| crystal | functional | remark | segregation energy from the same defect in bulk RhAl (negative if bound) [eV] |
|---|---|---|---|
| diffusion of the pair of substitutional Cu and a vacancy on Al sites along the Σ3 (112)[1-10] symmetric tilt grain boundary in CsCl-type RhAl | DFT (PBEsol) | not checked against measurements | 0.22 |